First-principles data

Compound	Symmetry	Case	Functional	Result
Sc₂PbTiO₆	R3	+2.4% isotropic strain within the (0001) plane	PBEsol	energy difference ΔE with respect to the unstrained lattice 13.47 meV per atom; mean in-plane stress (negative in compression) 7.241 GPa
MgCd4ZnSe6	P3m1	-	LDA	conduction-band effective mass 0.07 m_e